First-principles data

Hf3Ru2CoAs3 (space group Amm2), (001) plane strained biaxially by +0.75% by MACE-MPA-0 (machine-learned potential) -> E(ε) − E(0) 1.763 meV/atom, average in-plane stress (σ_xx + σ_yy)/2 (tensile > 0) 2.339 GPa
MoS2, sheet, +1.6% uniaxial strain in its plane, at right angles to a shortest lattice vector, other dimensions held by PBE -> E(ε) − E(0) 2.739 meV/atom, σ_2D (uniaxial, tensile positive) 2.008 N/m
SnSSe, nanosheet, biaxially strained in plane by +1.2% by r2SCAN -> E(ε) − E(0) 3.059 meV/atom, average in-plane stress (tensile positive) 1.044 N/m
InAu3O2 (space group Pmma), [001] axis strained by +2.25%, remaining dimensions unchanged by PET-OMat-S (machine-learned potential) -> E(ε) − E(0) 2.184 meV/atom, applied uniaxial stress (σ > 0 for tension) 1.526 GPa
BaFe2PbO6 (space group P4/mmm), (001) plane strained biaxially by -0.8% by MACE-MPA-0 (machine-learned potential) -> E(ε) − E(0) 1.002 meV/atom, average in-plane stress (σ_xx + σ_yy)/2 (tensile > 0) -1.570 GPa
ordered Ba0.5Sr0.5Ti0.5Hf0.5O3 (space group I-4), (110) plane strained biaxially by +1% by PET-MAD-S 1.6 (machine-learned potential) -> E(ε) − E(0) 2.763 meV/atom, average in-plane stress (σ_xx + σ_yy)/2 (tensile > 0) 3.295 GPa
ordered Mg0.25Zn0.75Se0.5Te0.5 (space group P3m1), (0001)-plane biaxial strain: +2.4%, cell clamped out of plane by PET-OMat-S (machine-learned potential) -> E(ε) − E(0) 9.837 meV/atom, average in-plane stress (σ_xx + σ_yy)/2 (tensile > 0) 2.249 GPa
Sn3Si4Ge7 (space group R3m), +1.5% biaxial strain in the (0001) plane by CHGNet 0.3.0 (machine-learned potential) (remark: doubtful: it relaxed to a cell whose proportions differ from the given one's by over 8%) -> E(ε) − E(0) 1.789 meV/atom, average in-plane stress (σ_xx + σ_yy)/2 (tensile > 0) 0.730 GPa
ordered AlP0.5As0.5 (space group R3m), (0001) plane strained biaxially by +1.2% by r2SCAN -> E(ε) − E(0) 3.488 meV/atom, average in-plane stress (σ_xx + σ_yy)/2 (tensile > 0) 2.158 GPa
ScInGa2O6 (space group P3m1), (0001) plane strained biaxially by -0.5% by PBEsol -> E(ε) − E(0) 0.785 meV/atom, average in-plane stress (σ_xx + σ_yy)/2 (tensile > 0) -1.929 GPa
PbZrO3 (space group P4mm), (100) plane strained biaxially by -0.75% by CHGNet 0.3.0 (machine-learned potential) -> E(ε) − E(0) 0.980 meV/atom, average in-plane stress (σ_xx + σ_yy)/2 (tensile > 0) -1.397 GPa
rhombohedral BaTiO3, (0001)-plane biaxial strain: +3%, cell clamped out of plane by PET-OMAD-S (machine-learned potential) -> E(ε) − E(0) 20.66 meV/atom, average in-plane stress (σ_xx + σ_yy)/2 (tensile > 0) 7.935 GPa
MgZnSe2 (space group R-3m), +2% uniaxial strain along [0001], other dimensions held by PET-OMat-S (machine-learned potential) -> E(ε) − E(0) 2.611 meV/atom, applied uniaxial stress (σ > 0 for tension) 2.104 GPa
ordered Ba0.5Sr0.5HfO3 (space group P4/mmm), [100] axis strained by +1.6%, remaining dimensions unchanged by PBEsol -> E(ε) − E(0) 3.576 meV/atom, applied uniaxial stress (σ > 0 for tension) 5.271 GPa
Ni2GeSi (space group Pmm2), +2.4% uniaxial strain along [100] by PET-OMat-S (machine-learned potential) -> E(ε) − E(0) 0.458 meV/atom, applied uniaxial stress (σ > 0 for tension) 0.626 GPa
In6Al2N7As (space group Cm), shear strain of +3.38% between the [001] and [010] directions by PET-OMAD-S (machine-learned potential) -> E(ε) − E(0) 2.291 meV/atom, shearing stress (τ) 1.409 GPa